{"compound": "magnesium manganese chromium oxide Mg30MnCrO32", "space_group": "P4/mmm", "method": "r2SCAN+U", "electron mass (in the ab plane) [m_e]": 22}